| formula | symmetry | system | method | remark | result |
|---|---|---|---|---|---|
| Cd1 Li2 Se2 Si1 Te2 | Fmm2, no. 42 | - | r2SCAN | - | heat of formation -0.78 eV per atom |
| Mn1 O3 Si1 | R-3, no. 148 | +0.8% biaxial strain in the (0001) plane | HSE06 | without LO-TO splitting | top zone-centre optical mode 794 cm^-1 |
| Co1 Mn2 Ni3 | P2/m, no. 10 | on the lattice of CoNi3Al2 | PBEsol | - | lowest zone-center optical phonon frequency (negative if imaginary) 96.42 cm^-1 |
| As4 Cd1 Mg1 Si2 | I-4, no. 82 | - | PET-OMAD-S (machine-learned potential) | - | heat of formation -0.19 eV per atom |
| ZrSc2Al9 | P-3m1 | - | r2SCAN | - | heat of formation -0.50 eV per atom |
| Cd2 Mg1 S2 Te1 | P3m1, no. 156 | +1.5% biaxial strain in the (0001) plane | LDA | - | mean atomic volume 26.4 A^3/atom |
| Eu1 Si1 Zn1 | P6_3/mmc, no. 194 | - | PBEsol | - | heat of formation -0.57 eV per atom |
| Ca3 O8 V2 Zn1 | R-3m, no. 166 | - | SOGGA | - | mean atomic volume 12.4 A^3/atom |
| β-PbO | Pbcm | +1% biaxial strain in the (100) plane, other dimensions held | rVV10 | - | E_strain 1.232 meV/atom; average in-plane stress (σ_xx + σ_yy)/2 (tensile > 0) 0.957 GPa |
| Ir5 Rh1 Si4 | C2/m, no. 12 | - | HSE06 | - | mean atomic volume 13.9 A^3/atom |
| Ge1 P1 Pd2 Sr1 | I4mm, no. 107 | - | PBEsol | without LO-TO splitting | top zone-centre optical mode 271 cm^-1 |
| Heusler MnRh2Ge | Fm-3m | - | PBEsol | - | lowest zone-center optical phonon frequency (negative if imaginary) 163.0 cm^-1 |
| Ni2 P1 Si1 Y1 | Fmm2, no. 42 | - | r2SCAN+rVV10 | - | density of states N(E) averaged over approximately E_F ± 0.4 eV 0.463 states/eV per atom |
| Pd2 Ti3 W1 | Cmmm, no. 65 | at 4.5 GPa | LDA | - | mean atomic volume 14.6 A^3/atom |
| LiVCoAl | F-43m | - | r2SCAN | - | m_e* 0.54 m_e |
| O5 Sn1 W1 | Amm2, no. 38 | on the lattice of IrWO5 | PBEsol | - | lowest zone-center optical phonon frequency (negative if imaginary) -137.8 cm^-1 |
| SnHfV2S8 | P2/m | - | rVV10 | - | density 4.397 g/cc; average nearest-neighbor distance 2.446 angstrom; cell length a 6.228 angstrom; length of lattice vector b 3.508 angstrom; lattice parameter c 11.33 angstrom; β (conventional cell) 90.33 ° |
| Ca1 O5 Sr4 | I4/m, no. 87 | - | r2SCAN | - | cell length a 8.045 angstrom; lattice parameter c 5.101 angstrom; density 4.734 g/cc; average nearest-neighbor distance 2.491 angstrom; mean interatomic distance between strontium and its 6 nearest neighbouring atoms 2.562 angstrom |
| Ga1 In1 Mg1 O4 | R3m, no. 160 | -3% biaxial strain in the (0001) plane | PBEsol | - | theoretical electronic band gap 2.28 eV |
| B3 Ga1 N3 P1 | R3m, no. 160 | - | GFN1-xTB (tight binding) | - | bulk elastic modulus 205 GPa |
| Hf1 S4 Se2 Zr2 | P-3m1, no. 164 | - | LDA | doubtful: the gap is so narrow that the bands may be inverted | harmonic average of the effective mass of holes over crystal directions 0.273 m_e |
| ilmenite-type ZnSiO3 | - | at 2.5 GPa | PBEsol | - | static ε_r 12.7 |
| GaAsTe2 | R-3m | - | AM05 | - | mean atomic volume 25.3 A^3/atom |
| Hf3 Te2 | I4/mmm, no. 139 | +1.5% uniaxial strain along [100] | SCAN+rVV10 | - | mean atomic volume 24.7 A^3/atom |
| Cs2 Mo1 O2 S2 | C2/c, no. 15 | -3.6% biaxial strain in the (001) plane | MACE-MPA-0 (machine-learned potential) | - | mean atomic volume 29.4 A^3/atom |
| Sc2InAlN4 | C2/m | - | rVV10 | doubtful | m_e* 0.65 m_e |
| MgBi2O4 | C2/m | - | PBEsol | - | one-third of the trace of the high-frequency dielectric tensor 5.416; directionally averaged long-wavelength refractive index 2.327 |
| 1T-VSe2 | P-3m1 | +2% uniaxial strain along [0001], other dimensions held | r2SCAN+rVV10 | - | magnetization M 0.36 Bohr magnetons per atom |
| Ga3In2As4Sb | R3m | - | LDA | - | mean atomic volume 25.5 A^3/atom |
| BaPt2Zn2 | I4/mmm | - | r2SCAN | - | density of states N(E) averaged over approximately E_F ± 0.2 eV 0.338 states/eV per atom |
| η-Ti3N2 | - | at 5 GPa | r2SCAN | - | cell length a 2.975 angstrom; lattice parameter c 21.35 angstrom; density 5.225 g/cc; average nearest-neighbor distance 2.079 angstrom; shortest N–neighbor distance in the first coordination shell 2.070 angstrom; distance from nitrogen to the furthest atom in its first coordination sphere 2.113 angstrom |
| Al3 La1 | Pmmn, no. 59 | - | HSE12s | - | density of states N(E) averaged over approximately E_F ± 0.2 eV 0.317 states/eV per atom |